Computed values

r²SCAN+rVV10 run on KSrBeCl5 (C2/c) finished: splitting of the top two valence bands = 0.00 eV